First-principles data

Compound  Symmetry  Case  Method  Remark  log₁₀(N_vac/N_host) for a trapped S fraction of 0.5 at T = 100 °C  log₁₀(N_vac/N_host) for a trapped S fraction of 0.5 at T = 400 °C  log₁₀(N_vac/N_host) for a trapped S fraction of 0.5 at T = 800 °C
tetragonal titanium aluminide  P4/mmm  sulfur trapped by the titanium vacancy  RPBE on rescaled r2SCAN geometries  not checked against measurements; run without spin, though r2SCAN would give the crystal moments  -28.8  -16.5  -10.8
CuAl2  I4/mcm  S trapped at a vacancy of Al  r2SCAN+rVV10 on rescaled r2SCAN geometries  not checked against measurements  -19.8  -11.5  -7.6
RuAl  Pm-3m  S trapped at a vacancy of Al  r²SCAN  not checked against measurements; the lone vacancy reconstructs, with one Ru atom moved from its own site to a site of Al  -70.8  -39.2  -24.5
TiSi2  Fddd  S trapped at a vacancy of Ti  r2SCAN+rVV10 on rescaled r2SCAN geometries  not checked against measurements  -31.9  -18.1  -11.6